Simulation summary

dissociation step *CHCC → *CHC + *C on the (10-11) facet of Ru
functional: r2SCAN+rVV10//rev-vdW-DF2
remark: the same calculation in rev-vdW-DF2 missed its lab check
E_TS − E_IS, with the adsorbed reactant as initial state: 0.87 eV

dissociation step *CHC → *CH + *C on the (211) facet of Rh
functional: RPBE//rev-vdW-DF2
E_TS − E_IS, with the adsorbed reactant as initial state: 1.49 eV

dissociation step *COH → *OH + *C on the (110) facet of Mo
functional: rev-vdW-DF2
remark: this method missed its lab check
E_TS − E_IS, with the adsorbed reactant as initial state: 0.70 eV

the reaction HCOO* → CO2* + H* on Ir(111) precovered with 13.6 F per nm², 1.03 nm² cell
functional: rev-vdW-DF2
remark: this method missed its lab check on clean surfaces' barriers; the barrier may be too high, as the path starts above the reactants' lowest state; the saddle is mainly another motion than the bond's breaking
E_TS − E_IS, with the adsorbed reactant as initial state: 2.04 eV
reverse activation barrier from the separately adsorbed products: 1.70 eV